Cl:Si$_{0.5}$Ge$_{0.5}$(100)-2×1 (one Cl per dimer atom) vs a-SiO$_{2}$ (4.1 OH nm⁻²), initial uptake of Si3H8 with no inhibitor, precursor pressure of 10 Pa / transition-state theory on HSE06-D3(BJ)//r2SCAN+rVV10 (no better than guessing on published processes) (remark: r2SCAN+rVV10 missed its lab check on sticking probabilities; first steps on ideal surfaces, not a film's selectivity; one patch of a glass that a learned potential made; the limits are for a further step that takes 1 s or no time; the slab has a lower form; this approach missed its lab check on selectivity; uptake on Cl-terminated SiGe may be too low) / lower limit of log10 of the uptake-rate selectivity for Cl-terminated SiGe over SiO$_{2}$ at 400 °C -4.9 / lower limit of log10 of the uptake-rate selectivity for Cl-terminated SiGe over SiO$_{2}$ at 500 °C -4.2 / lower limit of log10 of the uptake-rate selectivity for Cl-terminated SiGe over SiO$_{2}$ at 600 °C -3.7 / upper bound on log10 of the uptake rate ratio of Cl-terminated SiGe to SiO$_{2}$ at 400 °C -1.5 / upper bound on log10 of the uptake rate ratio of Cl-terminated SiGe to SiO$_{2}$ at 500 °C -1.3 / upper bound on log10 of the uptake rate ratio of Cl-terminated SiGe to SiO$_{2}$ at 600 °C -1.1